Calculated properties

crystal & space group & system & functional & remark & calculated bandgap energy [eV] \\
\hline
Fe$_2$AuNi$_4$ & Imm2 & - & PBEsol & - & 0.00 \\
AuNi2InSn4 & P-3m1 & -1% biaxial strain in the (11-20) plane & PBEsol & - & 0.00 \\
Ta4Ir5P5 & I-4 & at 4 GPa & HSE06 & - & 1.66 \\
Mn2Ti2CSi2 & I4/mmm & on the lattice of Mn2Zr2CSi2 & LDA & - & 0.00 \\
lead ferrotantalate (Pb$_2$FeTaO$_6$) & P4/mmm & biaxial ε$_∥$ = -3.6%, (110) plane & OFR2 & not the ground state & 0.00 \\
Ni$_5$S & P$\bar{1}$ & same cell size and shape as Pd$_5$S & HISS & - & 0.00 \\
NbW3S4Se4 & Imm2 & +2% uniaxial strain along [001] & HSE06+D3(BJ) & - & 0.00 \\
Sc$_3$GaAl$_3$N$_7$ & R3m & +1% uniaxial deformation along [1$\bar{1}$00] & HSE06 & - & 2.18 \\